{"compound": "hexagonal TaVN₂", "space_group": "P6̄m2", "method": "PBE", "a [Å]": 2.869, "c [Å]": 5.545, "density [g cm⁻³]": 10.92, "mean nearest-neighbor separation [Å]": 2.136, "d_min(Ta–first shell) [Å]": 2.210, "maximum first-shell bond length around tantalum [Å]": 2.210}
{"compound": "tetragonal HfTiO₄", "space_group": "I4̄m2", "method": "PBE0", "computed VBM–CBM gap [eV]": 4.39, "experiment": "HfTiO4 (orthorhombic, Pbcn): optical gap 3.42 eV (film, as deposited, indirect allowed transition, XPS Hf:Ti 0.48:0.52, optical absorption)"}
{"compound": "CuPd2AuSn2", "space_group": "P-3m1", "system": "at 2.5 GPa", "method": "PET-OMat-S (machine-learned potential)", "atomic volume [Å3/atom]": 17.3}
{"compound": "Sn2Ge3Si3", "space_group": "Cm", "system": "-2% uniaxial strain along [100]", "method": "MACE-MPA-0 (machine-learned potential)", "atomic volume [Å3/atom]": 24.5}
{"compound": "monoclinic Si₃Ge₃N₈", "space_group": "Pm", "system": "+1.5% shear, axes [100] and [010]", "method": "PBE", "computed direct band gap [eV]": 3.142}
{"compound": "IrPt2TiSi4", "space_group": "Pm", "method": "MACE-MPA-0 (machine-learned potential)", "enthalpy of formation [eV atom⁻¹]": -0.66}
{"compound": "cubic AuHg₃", "space_group": "Pm3̄m", "method": "revPBE+D3(BJ)", "D(E) averaged from about 0.2 eV below to about 0.2 eV above E_F [states/eV per atom]": 0.381}
{"compound": "tetragonal GeSiO₄", "space_group": "I4̄m2", "method": "PBEsol", "computed VBM–CBM gap [eV]": 3.40}
{"compound": "CuAu-I ordered InGaAs₂", "method": "revPBE+D3(BJ)", "remark": "without LO-TO splitting", "top zone-centre optical mode [cm^-1]": 245}
{"compound": "orthorhombic CaLaAuSi₃", "space_group": "Amm2", "system": "under biaxial strain of -2.25% in the (001) plane", "method": "PW91", "D(E) averaged from about 0.4 eV below to about 0.4 eV above E_F [states/eV per atom]": 0.431}
{"compound": "orthorhombic Pb₃HfTi₂O₉", "space_group": "Cmmm", "system": "pressurized to 6 GPa", "method": "PBEsol", "atomic volume [Å3/atom]": 12.3}
{"compound": "orthorhombic SbBr₄", "space_group": "Cmmm", "method": "r²SCAN+rVV10", "remark": "doubtful: it includes the strain energy of another functional's geometry", "enthalpy of formation [eV atom⁻¹]": -0.73}
{"compound": "Ga2B3N3P2", "space_group": "Cm", "method": "PBE", "enthalpy of formation [eV atom⁻¹]": -0.30}
{"compound": "Sn₂SeTe", "system": "two-dimensional (2D) nanosheet, biaxially strained in plane by +3%", "method": "r2SCAN", "CBM depth below vacuum [eV]": 3.54}
{"compound": "orthorhombic Ca₂OCl₂", "space_group": "Cmmm", "method": "r2SCAN", "electron band mass [m_e]": 0.89}
{"compound": "tetragonal TiIrCo₂", "space_group": "P4/mmm", "method": "r2SCAN", "lowest optical phonon frequency at Γ (imaginary shown as negative) [cm^-1]": 167.3}
{"compound": "cubic Mg₂CuCd", "space_group": "Fm3̄m", "method": "PBEsol", "D(E) averaged from about 0.2 eV below to about 0.2 eV above E_F [states/eV per atom]": 0.284, "Fermi-surface average of v_F [10⁵ m/s]": 12.14, "shear modulus (VRH average) [GPa]": 23.95, "Young's modulus E in the Hill approximation [GPa]": 63.86, "elastic stiffness coefficient c11 [GPa]": 72.91, "elastic stiffness coefficient c12 [GPa]": 59.26}
{"compound": "orthorhombic WMo", "space_group": "Cmmm", "system": "+1.5% [001] uniaxial strain", "method": "EAM (force field)", "lowest optical phonon frequency at Γ (imaginary shown as negative) [cm^-1]": 143.1}
{"compound": "orthorhombic MoAsI", "space_group": "Pnma", "method": "PBE+D3(BJ)", "maximum first-shell bond length around arsenic [Å]": 2.909}
{"compound": "orthorhombic PdAuSn₈", "space_group": "C222", "method": "MACE-MPA-0 (machine-learned potential)", "shear modulus (VRH average) [GPa]": 9.86, "Young's modulus E in the Hill approximation [GPa]": 27.84}
{"compound": "orthorhombic RuNbO₄", "space_group": "Cmmm", "method": "PW91", "D(E) averaged from about 0.2 eV below to about 0.2 eV above E_F [states/eV per atom]": 0.661}
{"compound": "orthorhombic Rb₂YV₅O₁₅", "space_group": "Cmmm", "method": "PBE+U", "a [Å]": 9.899, "lattice parameter b [Å]": 14.81, "c [Å]": 3.787}
{"compound": "SnO2", "space_group": "P3121", "system": "-0.5% biaxial strain in the (10-10) plane", "method": "PBE0", "remark": "doubtful: the k-points may have missed a band edge, or a crossing of bands", "computed VBM–CBM gap [eV]": 4.17, "experiment": "unstrained SnO2 (tetragonal): band gap 3.6 eV (bulk value)"}
{"compound": "CuZnO2", "space_group": "P-4m2", "method": "PBE", "atomic volume [Å3/atom]": 12.1}